Computed values

Compound	Space group	System	Method	Remark	Result
PtCr7	I4/mmm	-	DFT-r2SCAN	doubtful	density of states within about 0.2 eV of the Fermi level 0.487 states/eV per atom; spin polarisation near the Fermi level 80.83 %; largest spin moment on one atom 3.114 μB
AlCuNiHf	P-3m1	-	DFT-r2SCAN	-	density of states within about 0.2 eV of the Fermi level 0.423 states/eV per atom
Ga5FeY	P4/mmm	-	DFT-r2SCAN	-	density of states within about 0.2 eV of the Fermi level 0.421 states/eV per atom
Zn3Pd2	P-3m1	under biaxial strain of +3% in the (0001) plane, other dimensions fixed	DFT-HSE06	-	density of states within about 0.2 eV of the Fermi level 0.266 states/eV per atom
NiPd2Sn4	Cm	-4.5% biaxial strain in the (010) plane	DFT-HSE06	-	density of states within about 0.2 eV of the Fermi level 0.335 states/eV per atom
CaMgSb	I4/mmm	-1% uniaxial strain along [001]	r²SCAN+rVV10	-	density of states within about 0.2 eV of the Fermi level 0.211 states/eV per atom
Mo3TaC2N2	R-3m	-	DFT-PBEsol	-	density of states within about 0.2 eV of the Fermi level 0.539 states/eV per atom
Bi2Ag3	C2/m	at the lattice parameters of Ag3In2	HSE12s	-	density of states within about 0.2 eV of the Fermi level 0.353 states/eV per atom
Co2CuIO6	R3	-	DFT-PBEsol	-	density of states within about 0.2 eV of the Fermi level 0.808 states/eV per atom; spin polarisation near the Fermi level -59.14 %; largest spin moment on one atom 2.382 μB
Al2PdPt3Y2	P3m1	under uniaxial strain of -1.5% in the [0001] direction, other dimensions fixed	vdW-DF2	-	density of states within about 0.2 eV of the Fermi level 0.515 states/eV per atom; energy relative to the unstrained cell 1.954 meV/atom; uniaxial stress, positive in tension -2.105 GPa
Ga5N3As2	I4/mmm	-	DFT-r2SCAN	-	density of states within about 0.2 eV of the Fermi level 0.310 states/eV per atom
PtFe2Cr	I-4m2	-	DFT-PBEsol	doubtful	density of states within about 0.2 eV of the Fermi level 0.868 states/eV per atom; mean Fermi velocity 3.036 10⁵ m/s; spin polarisation near the Fermi level -42.13 %; largest spin moment on one atom 2.324 μB; magnetocrystalline anisotropy (positive for an easy axis) -0.525 meV/atom; magnetocrystalline anisotropy per volume (positive for an easy axis) -6.879 MJ/m³
AlAu2Cu5	I4/mmm	-	DFT-PBEsol	-	density of states within about 0.2 eV of the Fermi level 0.292 states/eV per atom; elastic constant C11 257.2 GPa; elastic constant C12 62.47 GPa; elastic constant C13 156.1 GPa; elastic constant C33 193.4 GPa; elastic constant C44 90.88 GPa
TiAl3-type Pd3Ta	-	P = 20 GPa	DFT (LDA)	-	density of states within about 0.2 eV of the Fermi level 0.344 states/eV per atom; mean Fermi velocity 5.507 10⁵ m/s
Cr2Mn3Al	P4/mmm	-	DFT-r2SCAN	-	density of states within about 0.2 eV of the Fermi level 0.507 states/eV per atom
Cu2InBi	P4mm	on the lattice of Ni2InBi	DFT-HSE06	-	density of states within about 0.2 eV of the Fermi level 0.242 states/eV per atom; mean Fermi velocity 11.92 10⁵ m/s
FeBr3	R-3	-	DFT (LDA)	not the ground state	density of states within about 0.2 eV of the Fermi level 0.885 states/eV per atom; spin polarisation near the Fermi level -12.88 %
CuGeOS	P4/nmm	-	DFT-HSE06	-	density of states within about 0.2 eV of the Fermi level 0.234 states/eV per atom
CuPd5	P4/mmm	-	DFT-PBEsol	-	density of states within about 0.2 eV of the Fermi level 1.705 states/eV per atom
CSe2	P-3m1	-	vdW-DF2	-	density of states within about 0.2 eV of the Fermi level 0.818 states/eV per atom; mean Fermi velocity 4.533 10⁵ m/s; energy relative to the R-3c structure 946.7 meV/atom
Co3Si	P63/mmc	-	WC	-	density of states within about 0.2 eV of the Fermi level 1.099 states/eV per atom
NbTa2SiC4	P3m1	-	LAK	-	density of states within about 0.2 eV of the Fermi level 0.234 states/eV per atom
Ru7Rh	P-6m2	-	DFT (LDA)	-	density of states within about 0.2 eV of the Fermi level 0.831 states/eV per atom
Nb3Ru	Pm-3n	+1% uniaxial strain along [111], other dimensions held	DFT-r2SCAN	-	density of states within about 0.2 eV of the Fermi level 0.672 states/eV per atom; energy relative to the unstrained cell 1.550 meV/atom; uniaxial stress, positive in tension 2.877 GPa
Ni7W	P-6m2	uniaxial strain ε = +3% along [1-100]	SCAN	-	density of states within about 0.2 eV of the Fermi level 0.964 states/eV per atom
B2 CuPd	-	-	WC	-	density of states within about 0.2 eV of the Fermi level 0.983 states/eV per atom; mean Fermi velocity 3.053 10⁵ m/s
Rh2Pt5	C2/m	-1% uniaxial strain along [100]	DFT-PBEsol	-	density of states within about 0.2 eV of the Fermi level 1.798 states/eV per atom; energy relative to the unstrained cell 1.150 meV/atom; uniaxial stress, positive in tension -2.569 GPa
Mo2Hf2C3	R-3m	-	DFT-HSE06	-	density of states within about 0.2 eV of the Fermi level 0.432 states/eV per atom
AlFeSi2	Cmcm	uniaxial strain ε = +3% along [001]	DFT (LDA)	-	density of states within about 0.2 eV of the Fermi level 0.375 states/eV per atom
PdRhAs	P4/nmm	uniaxial strain ε = +1.6% along [100]	DFT-PBEsol	-	density of states within about 0.2 eV of the Fermi level 0.149 states/eV per atom; energy relative to the unstrained cell 1.658 meV/atom; uniaxial stress, positive in tension 2.226 GPa
AlB2-type TaB2	-	uniaxial strain ε = -1.5% along [0001]	MVS	-	density of states within about 0.2 eV of the Fermi level 0.336 states/eV per atom; mean Fermi velocity 8.646 10⁵ m/s
Mg4IrPtAl2	P-6m2	-	r²SCAN+rVV10	-	density of states within about 0.2 eV of the Fermi level 0.422 states/eV per atom